DFT results

| Formula | System | Functional | Remark | Result |
|---|---|---|---|---|
| clean wurtzite ZnO(10-10) | surface Zn atom (bonded to 3 O, and to Cl of the adsorbate; level with the adsorbate-free surface's top heavy atom; Zn-O 1.94 to 2.08 Å, Zn-adsorbate Cl 2.29 Å) beside reacted HCl (split into Cl (on Zn) and H (on O)), coverage = 0.75/nm2 | r2SCAN ΔSCF on r2SCAN+rVV10 geometries | its lab check passed, but had no case like this; its calibration, in a metal, may not carry over; other products may be lower | core-level Zn 2p3/2 binding energy (from the vacuum level of the adsorbate-free surface, calibrated to one measured line) 1026.99 eV |
| TiN(111) slab capped by a complete layer of NH in place of the next N plane | Zn atom (in C2H5Zn; bonded to C, and to 3 N of the surface) of the adsorbed product of the step N-H* + ZnEt2 → N-ZnEt* + C2H6, coverage = 1.08/nm2 | PBEsol ΔSCF on r2SCAN+rVV10 geometries | its lab check passed, but had no case like this; an idealized termination; its calibration, in a metal, may not carry over; the product may have lower forms; the hole is probably overscreened in this small cell | core-level Zn 2p3/2 binding energy (from the Fermi level, calibrated to one measured line) 1021.69 eV |